DFT results

intermetallic Ca8Sn (I4/mmm) / r2SCAN meta-GGA / magnetic moment per atom: 0.0 μB/atom
PbCu2O4 (lead copper oxide) (I41/a), (101) face / r²SCAN+U+rVV10 / surface formation energy: 1.3 J/m2
Ba6Os2ON6 (R-3) / r2SCAN meta-GGA / equilibrium crystal shape (ECS) elongation: 1 / equilibrium morphology flatness: 1.28 / fractional area of the dominant set of symmetry-equivalent faces on the Wulff polyhedron: 30 % / weighted surface energy of the Wulff shape: 0.58 J/m2 / formation energy E_f of 5 nm NPs: -0.885 eV/atom / sphericity (Wulff construction): 0.94
Mg2PBr (Pna21) / r2SCAN meta-GGA / formation enthalpy: -1.0 eV/atom
LiAgCl2 (lithium silver chloride) (R-3m) / HSE06 hybrid DFT / calculated minimum direct band gap: 4.50 eV / bandgap calculated with spin–orbit coupling (SOC): 4.06 eV
YCo2P2 (yttrium cobalt phosphide) (I4/mmm), (001) face / r2SCAN meta-GGA / WF: 2.6 eV
ordered RhIn0.8Al0.2 (P2/m), (001) face / r2SCAN meta-GGA / Ead (intact H2, r2SCAN): -0.33 eV
TiV2C2 (R-3m) / DFT-LDA / K0: 249 GPa
KF·4H2O (P21/c), neutral missing K atom / r²SCAN+rVV10 / change in total supercell magnetisation on introducing a vacancy: 1 Bohr magnetons
BaCu2SnSe4 (barium copper tin selenide) (P3121) / r²SCAN+rVV10 / magnetic moment per atom: 0.0 μB/atom
NbPt (P4/mmm) / r2SCAN meta-GGA / mass density: 14.80 g cm⁻³ / E_hull (compound itself excluded from the hull): -56 meV atom⁻¹ / cohesive energy: 6.77 eV/atom / electronic DOS g(EF): 0.56 per eV per atom
Fe14CoAl (Cmmm), (001) surface / RPBE / RPBE adsorption energy of N: -1.03 eV